r2SCAN run on wurtzite AlN (P63mc), Os on Al's site, net spin 0 μB at charge +1 and 1 μB at charge 0 (remark: such values missed their lab check) finished: E(q = +1, Req of q = 0) − E(q = +1, Req of q = +1) = 0.76 eV, electron–phonon coupling strength (Huang–Rhys factor) in charge state +1, from the geometry of charge state 0 = 14, effective vibrational energy ħΩ of the charge +1 state along the +1/0 configuration coordinate = 47 meV, E(q = 0, Req of q = +1) − E(q = 0, Req of q = 0) = 0.72 eV, electron–phonon coupling strength (Huang–Rhys factor) in charge state 0, from the geometry of charge state +1 = 14, effective vibrational energy ħΩ of the charge 0 state along the +1/0 configuration coordinate = 44 meV
r2SCAN run on 4H-SiC, C_{i}-S_{C} complex, at the h site of C, total magnetic moment 0 μ_B for q = +2 and 1 μ_B for q = +1 (remark: it has rearranged away from the named sites; the pair isn't bound at some charges; such values missed their lab check) finished: E(q = +2, Req of q = +1) − E(q = +2, Req of q = +2) = 0.97 eV, electron–phonon coupling strength (Huang–Rhys factor) in charge state +2, from the geometry of charge state +1 = 20, effective vibrational energy ħΩ of the charge +2 state along the +2/+1 configuration coordinate = 45 meV, E(q = +1, Req of q = +2) − E(q = +1, Req of q = +1) = 0.48 eV, electron–phonon coupling strength (Huang–Rhys factor) in charge state +1, from the geometry of charge state +2 = 7.9, effective vibrational energy ħΩ of the charge +1 state along the +2/+1 configuration coordinate = 55 meV
HISS run on ZnGaInO4 (P2/m), F_{i}-F_{i} complex, ordered cations, spin moment of 0 μB in the 0 charge state and 1 μB in the -1 charge state, with the 0 state in a metastable geometry (remark: a lower electronic state was found; it has rearranged away from the named sites; one charge is never the lowest (negative U); such values missed their lab check) finished: E(q = 0, Req of q = -1) − E(q = 0, Req of q = 0) = 3.20 eV
HISS run on ZrHfO4 (Pc), Ta_{Hf} center, total magnetization (μB): 1 for q = 0, 2 for q = -1 (remark: such values missed their lab check) finished: E(q = 0, Req of q = -1) − E(q = 0, Req of q = 0) = 0.95 eV, electron–phonon coupling strength (Huang–Rhys factor) in charge state 0, from the geometry of charge state -1 = 16, effective vibrational energy ħΩ of the charge 0 state along the 0/-1 configuration coordinate = 55 meV, E(q = -1, Req of q = 0) − E(q = -1, Req of q = -1) = 0.87 eV, electron–phonon coupling strength (Huang–Rhys factor) in charge state -1, from the geometry of charge state 0 = 15, effective vibrational energy ħΩ of the charge -1 state along the 0/-1 configuration coordinate = 52 meV
HISS run on bixbyite In2O3 (Ia-3), V_{O}-V_{In} complex, indium site having 6 oxygen neighbours, mean distance 2.19 Å, excess of spin-up over spin-down worth 2 μB at charge +3 and 1 μB at charge +2 (remark: the same atoms are lower as another defect; such values missed their lab check) finished: E(q = +3, Req of q = +2) − E(q = +3, Req of q = +3) = 1.19 eV, electron–phonon coupling strength (Huang–Rhys factor) in charge state +3, from the geometry of charge state +2 = 37, effective vibrational energy ħΩ of the charge +3 state along the +3/+2 configuration coordinate = 29 meV, E(q = +2, Req of q = +3) − E(q = +2, Req of q = +2) = 1.25 eV, electron–phonon coupling strength (Huang–Rhys factor) in charge state +2, from the geometry of charge state +3 = 35, effective vibrational energy ħΩ of the charge +2 state along the +3/+2 configuration coordinate = 32 meV
HSE06 run on cubic diamond (C), Se_{C} center, total magnetization (μB): 0 for q = +2, 1 for q = +1 (remark: such values missed their lab check) finished: E(q = +2, Req of q = +1) − E(q = +2, Req of q = +2) = 0.65 eV, electron–phonon coupling strength (Huang–Rhys factor) in charge state +2, from the geometry of charge state +1 = 14, effective vibrational energy ħΩ of the charge +2 state along the +2/+1 configuration coordinate = 48 meV, E(q = +1, Req of q = +2) − E(q = +1, Req of q = +1) = 0.52 eV, electron–phonon coupling strength (Huang–Rhys factor) in charge state +1, from the geometry of charge state +2 = 11, effective vibrational energy ħΩ of the charge +1 state along the +2/+1 configuration coordinate = 48 meV
r2SCAN run on diamond cubic Si, Sb_{Si}-C_{Si} complex, total magnetization (μB): 0 for q = +1, 1 for q = 0 (remark: the pair isn't bound at some charges; from an extrapolated curve; such values missed their lab check) finished: E(q = 0, Req of q = +1) − E(q = 0, Req of q = 0) = 0.19 eV, electron–phonon coupling strength (Huang–Rhys factor) in charge state 0, from the geometry of charge state +1 = 9.9
HISS run on α-quartz SiO2 (P3221), H_{i}-Ge_{Si} complex, total magnetization (μB): 0 for q = +1, 1 for q = 0 (remark: it has rearranged away from the named sites; one charge is never the lowest (negative U); such values missed their lab check) finished: E(q = +1, Req of q = 0) − E(q = +1, Req of q = +1) = 3.51 eV, E(q = 0, Req of q = +1) − E(q = 0, Req of q = 0) = 2.76 eV